DFT results

r2SCAN gives Hg substituting for Al in monoclinic AlAuS$_2$ (C2/c) (x_Hg = 8.33%) a computed widest gap near the Fermi level of 1.063 eV and a computed gap between filled and empty levels of 0.000 eV.
HSE06 gives Mg substituting for Zn (site 2 of 2) in orthorhombic O$_7$Sn$_2$Zn$_3$ (Cmc2$_1$) (1/12 substitution) a computed widest gap near the Fermi level of 3.098 eV and a computed gap between filled and empty levels of 3.098 eV.